DFT results

Q: What does CCSD(T)//ωB97X-D3(BJ) give for dissociative electron capture by gaseous P(SH)3 to form the P(SH)2⁻ anion and neutral SH (remark: not checked against measurements)?
A: The thermochemical threshold Eth(0 K) is 0.84 eV.

Task: estimate the r2SCAN-D4//ωB97X-D3(BJ) result for the BF⁺ + OH + 2e⁻ channel in electron ionization of gas-phase BF(OH) (remark: not checked against measurements).
Answer: thermochemical threshold Eth(0 K) 15.04 eV

Q: What does B2GP-PLYP-D3(BJ)//ωB97X-D3(BJ) give for the gas-phase ion-pair formation e⁻ + TiCp(NH2)3 → Ti(NH2)3⁺ + Cp⁻ + e⁻ (remark: not checked against measurements)?
A: The thermochemical threshold Eth(0 K) is 8.00 eV.

Q: What does r2SCAN-D4//ωB97X-D3(BJ) give for the gas-phase dissociative electron attachment e⁻ + Ti(NMe2)3 → Ti(NMe2)2⁻ + NMe2 (remark: not checked against measurements)?
A: The thermochemical threshold Eth(0 K) is 3.22 eV.

Task: estimate the CCSD(T)//ωB97X-D3(BJ) result for the gas-phase dissociative electron attachment e⁻ + SiH2(NHMe2) → SiH(NHMe2)⁻ (as loosely held pieces) + H (remark: not checked against measurements).
Answer: thermochemical threshold Eth(0 K) 3.11 eV

Task: estimate the r2SCAN-D4//ωB97X-D3(BJ) result for gas-phase negative ion formation via e⁻ + SeCl(NCO) → Se(NCO)⁻ + Cl (remark: not checked against measurements).
Answer: thermochemical threshold Eth(0 K) 0.07 eV

Task: estimate the PBE0-D3(BJ)//ωB97X-D3(BJ) result for the gas-phase dissociative ionization e⁻ + BMeCl → BMe⁺ + Cl + 2 e⁻ (remark: not checked against measurements).
Answer: thermochemical threshold Eth(0 K) 12.90 eV

Task: estimate the r2SCAN-D4//ωB97X-D3(BJ) result for the gas-phase electron-impact dissociative ionization Ti(OH) + e⁻ → OH⁺ + Ti + 2e⁻ (remark: not checked against measurements; a ground state's spin is unsure).
Answer: thermochemical threshold Eth(0 K) 18.13 eV

Task: estimate the B2GP-PLYP-D3(BJ)//ωB97X-D3(BJ) result for the gas-phase DEA process e⁻ + Bi(NH2) → Bi + NH2⁻ (remark: not checked against measurements).
Answer: thermochemical threshold Eth(0 K) 1.38 eV

Task: estimate the CCSD(T)//ωB97X-D3(BJ) result for the electron-attachment-induced cleavage of vapor-phase SiHFCl into neutral SiFCl and the atomic hydrogen anion (remark: not checked against measurements).
Answer: thermochemical threshold Eth(0 K) 1.14 eV

Task: estimate the B2GP-PLYP-D3(BJ)//ωB97X-D3(BJ) result for the formation of the SiBr⁺/H⁻ ion pair in electron collisions with free SiHBr molecules (remark: not checked against measurements).
Answer: thermochemical threshold Eth(0 K) 9.70 eV

Task: estimate the B2GP-PLYP-D3(BJ)//ωB97X-D3(BJ) result for the gas-phase dissociative electron attachment e⁻ + Si2Me6 → SiMe3⁻ + SiMe3 (remark: not checked against measurements).
Answer: thermochemical threshold Eth(0 K) 2.61 eV

Task: estimate the r2SCAN-D4//ωB97X-D3(BJ) result for dissociative electron capture by gaseous TiCl3(O2CH) to form the TiCl3⁻ anion and neutral O2CH (remark: not checked against measurements).
Answer: thermochemical threshold Eth(0 K) 2.19 eV

Task: estimate the CCSD(T)//ωB97X-D3(BJ) result for the gas-phase ion-pair formation e⁻ + MgCl(NMe2) → Mg(NMe2)⁺ + Cl⁻ + e⁻ (remark: not checked against measurements; a ground state's spin is unsure).
Answer: thermochemical threshold Eth(0 K) 8.30 eV

Q: What does B2GP-PLYP-D3(BJ)//ωB97X-D3(BJ) give for the gas-phase ion-pair formation e⁻ + Ru(dmbd) → Ru⁻ + dmbd⁺ + e⁻ (dmbd: 2,3-dimethylbutadiene) (remark: not checked against measurements; an atom's spin-orbit lowering may be too small)?
A: The thermochemical threshold Eth(0 K) is 10.27 eV.

Task: estimate the B2GP-PLYP-D3(BJ)//ωB97X-D3(BJ) result for the formation of the GaH(NH3)⁺/H⁻ ion pair in electron collisions with free GaH2(NH3) molecules (remark: not checked against measurements).
Answer: thermochemical threshold Eth(0 K) 8.34 eV

Task: estimate the B2GP-PLYP-D3(BJ)//ωB97X-D3(BJ) result for the gas-phase dissociative ionization e⁻ + SnCl3(OiPr) → SnCl2(OiPr)⁺ + Cl + 2 e⁻ (remark: not checked against measurements).
Answer: thermochemical threshold Eth(0 K) 11.59 eV

Q: What does B2GP-PLYP-D3(BJ)//ωB97X-D3(BJ) give for dissociative electron ionisation of an isolated AsOF molecule into AsO⁺, atomic fluorine and 2 outgoing electrons (remark: not checked against measurements)?
A: The thermochemical threshold Eth(0 K) is 13.04 eV.

Task: estimate the r2SCAN-D4//ωB97X-D3(BJ) result for the gas-phase dissociative ionization e⁻ + SiFBr3 → SiBr3 + F⁺ + 2 e⁻ (remark: not checked against measurements).
Answer: thermochemical threshold Eth(0 K) 23.75 eV

Q: What does B2GP-PLYP-D3(BJ)//ωB97X-D3(BJ) give for dissociative electron capture by gaseous HfCl4(AsH3) to form the HfCl4⁻ anion and neutral AsH3 (remark: not checked against measurements)?
A: The thermochemical threshold Eth(0 K) is -0.64 eV.

Task: estimate the PBE0-D3(BJ)//ωB97X-D3(BJ) result for the gas-phase dissociative electron attachment e⁻ + Mo(EtCp)2H2 → Mo(EtCp)H2⁻ + EtCp (remark: not checked against measurements; the double hybrid and the other functionals disagree; a ground state's spin is unsure).
Answer: thermochemical threshold Eth(0 K) 3.84 eV

Q: What does r2SCAN-D4//ωB97X-D3(BJ) give for the gas-phase dissociative electron attachment e⁻ + AlMe(O2CH) → Al(O2CH)⁻ (rearranged) + CH3 (remark: not checked against measurements)?
A: The thermochemical threshold Eth(0 K) is 1.72 eV.

Q: What does r2SCAN-D4//ωB97X-D3(BJ) give for the gas-phase ion-pair formation e⁻ + NHMe → NMe⁺ (rearranged) + H⁻ + e⁻ (parent molecule: methylaminyl radical) (remark: not checked against measurements)?
A: The thermochemical threshold Eth(0 K) is 10.46 eV.

Q: What does PBE0-D3(BJ)//ωB97X-D3(BJ) give for the gas-phase dissociative electron attachment e⁻ + TeH(OMe) → Te(OMe) + H⁻ (remark: not checked against measurements)?
A: The thermochemical threshold Eth(0 K) is 1.96 eV.